Calculated properties

AlAs0.5Sb0.5/InAs on AlAs0.5Sb0.5(001)
functional: HSE06 + SOC
barrier height for electrons going from AlAs0.5Sb0.5 to InAs: -1.070 eV
barrier height for holes going from AlAs0.5Sb0.5 to InAs: -0.170 eV
calculated band gap of AlAs0.5Sb0.5: 1.565 eV
calculated band gap of InAs: 0.325 eV

InxAl1−xAs (x = 0.875)/InxGa1−xAs (x = 0.625) interface grown on In0.9375Ga0.0625As(001)
functional: HSE06 + SOC
barrier height for electrons going from In0.875Al0.125As to In0.625Ga0.375As: -0.119 eV
barrier height for holes going from In0.875Al0.125As to In0.625Ga0.375As: -0.131 eV
calculated band gap of In0.875Al0.125As: 0.530 eV
calculated band gap of In0.625Ga0.375As: 0.279 eV

AlxGa1−xN (x = 0.5)/AlxGa1−xN (x = 0.9375) interface grown on AlN(0001)
functional: HSE06 + SOC
barrier height for electrons going from Al0.5Ga0.5N to Al0.9375Ga0.0625N: 0.679 eV
calculated band gap of Al0.5Ga0.5N: 4.367 eV
calculated band gap of Al0.9375Ga0.0625N: 5.474 eV

AlxGa1−xSb (x = 0.5)/In0.875Al0.125As0.9375Sb0.0625 interface grown on InAs(001)
functional: HSE06 + SOC
barrier height for electrons going from Al0.5Ga0.5Sb to In0.875Al0.125As0.9375Sb0.0625: -1.140 eV
barrier height for holes going from Al0.5Ga0.5Sb to In0.875Al0.125As0.9375Sb0.0625: 0.394 eV
calculated band gap of Al0.5Ga0.5Sb: 1.177 eV
calculated band gap of In0.875Al0.125As0.9375Sb0.0625: 0.432 eV

AlxGa1−xAs (x = 0.5)/InxGa1−xP (x = 0.25) interface grown on Al0.5Ga0.5As(001)
functional: HSE06 + SOC
barrier height for electrons going from Al0.5Ga0.5As to In0.25Ga0.75P: -0.138 eV
barrier height for holes going from Al0.5Ga0.5As to In0.25Ga0.75P: 0.079 eV
calculated band gap of Al0.5Ga0.5As: 1.955 eV
calculated band gap of In0.25Ga0.75P: 1.896 eV

HgxZn1−xTe (x = 0.625)/CdSe1−xTex (x = 0.9375) interface grown on CdTe(001)
functional: HSE06 + SOC
barrier height for electrons going from Hg0.625Zn0.375Te to CdSe0.0625Te0.9375: 0.537 eV
barrier height for holes going from Hg0.625Zn0.375Te to CdSe0.0625Te0.9375: 0.375 eV
calculated band gap of Hg0.625Zn0.375Te: 0.287 eV
calculated band gap of CdSe0.0625Te0.9375: 1.199 eV

Zn0.875Mg0.125S0.0625Se0.9375/ZnS0.3125Se0.5Te0.1875 interface grown on GaAs(001)
functional: HSE06 + SOC
barrier height for electrons going from Zn0.875Mg0.125S0.0625Se0.9375 to ZnS0.3125Se0.5Te0.1875: 0.021 eV
barrier height for holes going from Zn0.875Mg0.125S0.0625Se0.9375 to ZnS0.3125Se0.5Te0.1875: -0.363 eV
calculated band gap of Zn0.875Mg0.125S0.0625Se0.9375: 2.458 eV
calculated band gap of ZnS0.3125Se0.5Te0.1875: 2.115 eV

Si1−xGex (x = 0.46875)/Si1−xSnx (x = 0.125) interface grown on Si0.25Ge0.75(110)
functional: HSE06 + SOC
barrier height for electrons going from Si0.53125Ge0.46875 to Si0.875Sn0.125: -0.176 eV
barrier height for holes going from Si0.53125Ge0.46875 to Si0.875Sn0.125: 0.066 eV
calculated band gap of Si0.53125Ge0.46875: 0.955 eV
calculated band gap of Si0.875Sn0.125: 0.845 eV

AlAs/Al0.5625Ga0.4375As0.6875P0.3125 on GaAs(001)
functional: HSE06 + SOC
barrier height for electrons going from AlAs to Al0.5625Ga0.4375As0.6875P0.3125: 0.075 eV
barrier height for holes going from AlAs to Al0.5625Ga0.4375As0.6875P0.3125: -0.156 eV
calculated band gap of AlAs: 1.971 eV
calculated band gap of Al0.5625Ga0.4375As0.6875P0.3125: 1.890 eV

In0.6875Ga0.3125As0.625P0.375/In0.9375Ga0.0625P on InP(001)
functional: HSE06 + SOC
barrier height for electrons going from In0.6875Ga0.3125As0.625P0.375 to In0.9375Ga0.0625P: 0.239 eV
barrier height for holes going from In0.6875Ga0.3125As0.625P0.375 to In0.9375Ga0.0625P: 0.290 eV
calculated band gap of In0.6875Ga0.3125As0.625P0.375: 0.836 eV
calculated band gap of In0.9375Ga0.0625P: 1.365 eV

GaAs0.4375P0.375Sb0.1875/Ge interface grown on GaAs(110)
functional: HSE06 + SOC
remark: this method failed a lab check: barrier for electrons
barrier height for electrons going from GaAs0.4375P0.375Sb0.1875 to Ge: -0.211 eV

PbZrxSn1−xO3 (x = 0.25)/PbSnO3 interface grown on PbZr0.25Sn0.75O3(001)
functional: a dielectric-dependent hybrid + SOC
remark: this method failed a lab check: barrier for electrons
barrier height for electrons going from PbZr0.25Sn0.75O3 to PbSnO3: -0.779 eV

AlAs0.0625P0.9375/GaAs0.125P0.875 on GaP(001)
functional: HSE06 + SOC
barrier height for electrons going from AlAs0.0625P0.9375 to GaAs0.125P0.875: 0.604 eV
barrier height for holes going from AlAs0.0625P0.9375 to GaAs0.125P0.875: -0.645 eV
calculated band gap of AlAs0.0625P0.9375: 2.135 eV
calculated band gap of GaAs0.125P0.875: 2.095 eV

AlAs0.5P0.5/Al0.4375Ga0.5625As0.8125P0.1875 on AlAs0.5P0.5(001)
functional: HSE06 + SOC
barrier height for electrons going from AlAs0.5P0.5 to Al0.4375Ga0.5625As0.8125P0.1875: 0.342 eV
barrier height for holes going from AlAs0.5P0.5 to Al0.4375Ga0.5625As0.8125P0.1875: -0.526 eV
calculated band gap of AlAs0.5P0.5: 2.060 eV
calculated band gap of Al0.4375Ga0.5625As0.8125P0.1875: 1.875 eV

InxGa1−xN (x = 0.1875)/InxAl1−xN (x = 0.1875) interface grown on GaN(0001)
functional: HSE06 + SOC
barrier height for electrons going from In0.1875Ga0.8125N to In0.1875Al0.8125N: 0.857 eV
calculated band gap of In0.1875Ga0.8125N: 2.385 eV
calculated band gap of In0.1875Al0.8125N: 3.668 eV

In0.5625Ga0.4375As0.75P0.25/In0.3125Ga0.6875As on GaP0.4375Sb0.5625(001)
functional: HSE06 + SOC
barrier height for electrons going from In0.5625Ga0.4375As0.75P0.25 to In0.3125Ga0.6875As: -0.067 eV
barrier height for holes going from In0.5625Ga0.4375As0.75P0.25 to In0.3125Ga0.6875As: -0.085 eV
calculated band gap of In0.5625Ga0.4375As0.75P0.25: 0.889 eV
calculated band gap of In0.3125Ga0.6875As: 0.736 eV

Ge0.875Sn0.125/AlAs0.75Sb0.25 on Ge(110)
functional: HSE06 + SOC
remark: this method failed a lab check: barrier for electrons
barrier height for electrons going from Ge0.875Sn0.125 to AlAs0.75Sb0.25: -0.011 eV

LaInO3/BiScO3 interface grown on BiScO3(001)
functional: a dielectric-dependent hybrid + SOC
remark: this method failed a lab check: barrier for electrons
barrier height for electrons going from LaInO3 to BiScO3: -0.802 eV

InxGa1−xAs (x = 0.3125)/AlxGa1−xAs (x = 0.1875) interface grown on GaAs(001)
functional: HSE06 + SOC
barrier height for electrons going from In0.3125Ga0.6875As to Al0.1875Ga0.8125As: 0.414 eV
barrier height for holes going from In0.3125Ga0.6875As to Al0.1875Ga0.8125As: 0.242 eV
calculated band gap of In0.3125Ga0.6875As: 0.878 eV
calculated band gap of Al0.1875Ga0.8125As: 1.534 eV

Cd0.8125Mg0.1875S0.125Te0.875/ZnxMg1−xTe (x = 0.0625) interface grown on Zn0.0625Mg0.9375Te(001)
functional: HSE06 + SOC
barrier height for electrons going from Cd0.8125Mg0.1875S0.125Te0.875 to Zn0.0625Mg0.9375Te: 0.980 eV
barrier height for holes going from Cd0.8125Mg0.1875S0.125Te0.875 to Zn0.0625Mg0.9375Te: 0.486 eV
calculated band gap of Cd0.8125Mg0.1875S0.125Te0.875: 1.423 eV
calculated band gap of Zn0.0625Mg0.9375Te: 2.889 eV

InAs1−xPx (x = 0.25)/GaSb interface grown on GaSb(110)
functional: HSE06 + SOC
barrier height for electrons going from InAs0.75P0.25 to GaSb: 0.862 eV
barrier height for holes going from InAs0.75P0.25 to GaSb: -0.660 eV
calculated band gap of InAs0.75P0.25: 0.391 eV
calculated band gap of GaSb: 0.593 eV

Si1−xGex (x = 0.25)/Si1−xGex (x = 0.78125) interface grown on Si0.25Ge0.75(001)
functional: HSE06 + SOC
barrier height for electrons going from Si0.75Ge0.25 to Si0.21875Ge0.78125: 0.541 eV
barrier height for holes going from Si0.75Ge0.25 to Si0.21875Ge0.78125: -0.306 eV
calculated band gap of Si0.75Ge0.25: 0.704 eV
calculated band gap of Si0.21875Ge0.78125: 0.938 eV

AlAs1−xSbx (x = 0.75)/GaSb interface grown on GaSb(001)
functional: HSE06 + SOC
barrier height for electrons going from AlAs0.25Sb0.75 to GaSb: -0.249 eV
barrier height for holes going from AlAs0.25Sb0.75 to GaSb: -0.542 eV
calculated band gap of AlAs0.25Sb0.75: 1.380 eV
calculated band gap of GaSb: 0.589 eV

Al0.6875Ga0.3125As/Al0.5625Ga0.4375As0.4375P0.5625 on GaAs(001)
functional: HSE06 + SOC
barrier height for electrons going from Al0.6875Ga0.3125As to Al0.5625Ga0.4375As0.4375P0.5625: -0.207 eV
barrier height for holes going from Al0.6875Ga0.3125As to Al0.5625Ga0.4375As0.4375P0.5625: 0.111 eV
calculated band gap of Al0.6875Ga0.3125As: 1.954 eV
calculated band gap of Al0.5625Ga0.4375As0.4375P0.5625: 1.858 eV